triclinic C₈H₂₈F₆N₂O₄V₂ (No. 2) by r2SCAN+D3(BJ) -> V/N 8.5 Å^3/atom
tetragonal RhCo₆Pt (No. 123) by DFT-r2SCAN (remark: doubtful: it includes the strain energy of another functional's geometry) -> heat of formation -0.06 eV per atom
orthorhombic Pt₂B (No. 58) by DFT (LDA) (remark: doubtful: it includes the strain energy of another functional's geometry) -> heat of formation -0.25 eV per atom
tetragonal SrMoPO₂ (No. 123), at 8 gigapascals by optB86b-vdW+U -> density of states within about 0.2 eV of the Fermi energy 0.299 states/eV per atom
rhombohedral UCo₃ (No. 166), +1.5% isotropic strain within the (0001) plane by r2SCAN-L -> density of states within about 0.4 eV of the Fermi energy 1.626 states/eV per atom
monoclinic CdGeO₂ (No. 8) by DFT-HSE06 (remark: doubtful: the cells may differ in a second way, such as a distortion that only some of them made, so their differences needn't come from the stated change) -> calculated E_gap 2.22 eV
tetragonal Mg₂ZnSe₂Te (No. 119), applied [100]–[001] shear of +3.38% by DFT-HSE06 -> calculated E_gap 2.48 eV
cubic VNbFe₄ (No. 216) by PBEsol+SOC (remark: doubtful) -> density of states within about 0.2 eV of the Fermi energy 1.394 states/eV per atom, maximum local spin moment 1.615 Bohr magnetons, magnitude of the largest atomic orbital magnetic moment 0.073 Bohr magnetons
BaMgAg2Al (I-4m2), -1% uniaxial strain along [110] by DFT-r2SCAN -> V/N 24.9 Å^3/atom
monoclinic ordered Cs₀.₅Rb₀.₅KPtTe₂ (No. 5), +0.5% isotropic strain within the (010) plane by DFT-HSE06 -> calculated lowest direct band-gap energy E_dir 2.140 eV, energy relative to the unstrained structure 0.372 meV/atom, avg. in-plane stress (+ = tension) 0.334 GPa
tetragonal ordered Sn₀.₅Ge₁.₅Pb₃ (No. 119), +3% isotropic strain within the (001) plane by v2-sregTM -> density of states within about 0.2 eV of the Fermi energy 0.252 states/eV per atom
monoclinic CrZn₆Ga₆ (No. 12) by PBEsol+SOC -> density of states within about 0.4 eV of the Fermi energy 0.402 states/eV per atom, maximum local spin moment 2.593 Bohr magnetons, magnitude of the largest atomic orbital magnetic moment 0.022 Bohr magnetons
orthorhombic Na₂AgAuTe₂ (No. 59) by DFT-PBEsol -> ΔE vs. P6̄m2 order 3.840 meV/atom
rhombohedral Ga₄In₃N₇ (No. 160) by PBE0 -> V/N 13.1 Å^3/atom
monoclinic NaAuTe₂ (No. 12), -1% isotropic strain within the (001) plane by DFT-HSE06 -> density of states within about 0.2 eV of the Fermi energy 0.138 states/eV per atom
tetragonal Sc₂CoAl (No. 123) by DFT-r2SCAN -> minimum optical phonon frequency ω_min at the Γ point (imaginary modes negative) 154.6 cm-1
trigonal W₃S₂Se₄ (No. 156) by r2SCAN+D3(BJ) -> V/N 20.2 Å^3/atom
KCd2Hg2P3 (R-3m) by PET-MAD-S 1.6 (machine-learned potential) (remark: without LO-TO splitting) -> ω_max(Γ) 244 cm-1
hexagonal TaVGe (No. 189) by MS-B86bl -> magnetic moment 0.41 μB per atom
rhombohedral Y₂SiSe (No. 166) by DFT-r2SCAN -> V/N 24.9 Å^3/atom
tetragonal PtPd₂Cu₉ (No. 123) by EAM (force field) -> minimum optical phonon frequency ω_min at the Γ point (imaginary modes negative) 67.20 cm-1
monoclinic C₄H₈N₂O₄ (No. 12), at 2 gigapascals by MN12-SX -> calculated lowest direct band-gap energy E_dir 4.690 eV
trigonal Hg₃Zn₃S₄Se₂ (No. 156) by SOGGA11 (remark: doubtful: it includes the strain energy of another functional's geometry) -> heat of formation -0.34 eV per atom
hexagonal V₃Nb₃Ge₂Si (No. 189) by SevenNet-0 (machine-learned potential) -> compression modulus 165 GPa